[HSE06 + transition-state theory with r²SCAN prefactors] interstitial H in amorphous In-Ga-Sn oxide (In:Ga:Sn = 4:1:1) (remark: a learned potential made the glass; the activation energy is too high, to judge by measurements on In-Ga-Zn oxides): σ(Ea) of the defect diffusivity across samples, q = +1, T = 100–400 °C = 0.16 eV